Calculations on LiPtInGa (F-43m) (on the lattice of LiPtAgGa) with PBEsol yield a mean distance to the nearest neighbour of 2.681 Å and a mean distance from the In site to its 8 nearest neighbours of 2.681 Å.

With PBE, we obtain for tetragonal LiPbN (P4_2/mmc) (under an applied pressure of 1.5 GPa) a lowest optical phonon at the zone centre (negative if imaginary) of -78.29 cm⁻¹.

Calculations on monoclinic SnSiO4 (P2_1) (biaxial ε_∥ = +1.6%, (100) plane) with PBE yield an energy relative to the unstrained cell of 0.936 meV/atom and a mean in-plane stress, positive in tension of 0.657 GPa.

With rev-vdW-DF2, we obtain for BaO (P4/nmm) (remark: doubtful: the cell is unstable against strain in DFT) an elastic constant C11 of 62.76 GPa, an elastic constant C12 of 111.2 GPa, an elastic constant C13 of 7.35 GPa, an elastic constant C33 of 55.08 GPa and an elastic constant C44 of 14.50 GPa.